Calculated properties

- Dy₂O₃ (dysprosium sesquioxide) in Ia3̄, chromium-for-dysprosium substitution (CrDy), site 8a, first coordination shell 6 × O, average site–O distance 2.28 Å: r²SCAN non-4f unpaired-electron count for net charge +3 0.0, non-4f unpaired-electron count for net charge +2 1, non-4f unpaired-electron count for net charge +1 2, non-4f unpaired-electron count for net charge 0 3, non-4f unpaired-electron count for net charge -1 4
- Si2CN4 in Aea2, Gd on C's site: r²SCAN non-4f unpaired-electron count for net charge +3 0.0, non-4f unpaired-electron count for net charge +2 1, non-4f unpaired-electron count for net charge +1 0.0, non-4f unpaired-electron count for net charge 0 1, non-4f unpaired-electron count for net charge -1 0.0
- YAl3N4 in Cm, Er on Y's site, an ordered alloy: r²SCAN non-4f unpaired-electron count for net charge +1 1, non-4f unpaired-electron count for net charge 0 0.0
- anatase titanium(IV) oxide, gadolinium-for-titanium substitution (GdTi): r²SCAN (remark: the spin is unsure) non-4f unpaired-electron count for net charge +2 1, non-4f unpaired-electron count for net charge +1 0.0, non-4f unpaired-electron count for net charge -1 0.0